crystal & system & method & remark & host-band free-carrier density normalised to the dopant density \\
\hline
AlAs (F-43m) with O on 6.25% of the As sites (1.4×10²¹ cm⁻³) & periodic array of neutral dopants, at the undoped r2SCAN lattice, site symmetry 3m, no spin-orbit coupling & TASK on r2SCAN geometries & not checked against measurements; one dopant per cell can't show mixed charge states & 0.00 \\